At the r²SCAN, from the Fermi surface level, KCo4O8 (I4/m) shows an average plasma frequency of 0.48 eV.
According to r²SCAN, from the Fermi surface, quadruple perovskite CaCu3V4O12 has an average plasma frequency of 2.03 eV.
According to r²SCAN+rVV10, from the Fermi surface, NiCoFe2Se8 (P2_1/c) has an average plasma frequency of 0.79 eV.
According to r²SCAN, from the Fermi surface, La3Sn2Si (C2/m) has an average plasma frequency of 1.91 eV.